We ran r²SCAN on the (110) face of orthorhombic HfTiSi₄ in F222 (8.4 Å slab) and found that its work function φ is 4.12 eV. When the (0001) face of hexagonal Mg₃YZn₃ in P6₃/m (4.5 Å slab) is calculated with r²SCAN, the work function φ is 3.95 eV. We ran r²SCAN on the (001) face of orthorhombic Sc₂SiSe in Cmcm (5.6 Å slab) and found that its work function φ is 3.42 eV. We ran r²SCAN+rVV10+SOC on the (11-20) face of trigonal HfTi₃As₂P₂ in P3m1 (8.9 Å slab) and found that its work function φ is 4.27 eV.